Computed values

At the DFT (PBEsol) level, Y₂ScGaAlN₅ (Cm, monoclinic) (+0.75% axial strain in the [100] direction) shows a distance from gallium to the furthest atom in its first coordination sphere of 2.213 Å and an average Poisson strain of -0.180 %.
According to DFT (PBE), Ga₃AsSb₂ (Imm2, orthorhombic) (+1% axial strain in the [010] direction) has a distance from gallium to the furthest atom in its first coordination sphere of 2.701 Å and an average Poisson strain of -0.220 %.
According to DFT (PBE), InGaN2 (Cm) (+1.5% uniaxial strain along [010]) has a distance from gallium to the furthest atom in its first coordination sphere of 2.043 Å and an average Poisson strain of -0.387 %.
According to DFT (PBEsol), Ga₂Al₂PSb₃ (Pm, monoclinic) (biaxial ε∥ = +0.75%, (001) plane) has a distance from gallium to the furthest atom in its first coordination sphere of 2.703 Å and an out-of-plane strain normal to (001) of -0.473 %.
At the DFT (PBE) level, alpha-Ga (biaxial ε∥ = +3.6%, (100) plane) (remark: doubtful) shows a distance from gallium to the furthest atom in its first coordination sphere of 2.818 Å.
At the DFT (PBE) level, In₂GaAl₃P₂N₄ (P1, triclinic) (biaxial ε∥ = +1.2%, (001) plane) shows a distance from gallium to the furthest atom in its first coordination sphere of 2.309 Å and an out-of-plane strain normal to (001) of -0.840 %.
At the r2SCAN meta-GGA level, Ga3PSb2 (Imm2) shows a distance from gallium to the furthest atom in its first coordination sphere of 2.654 Å.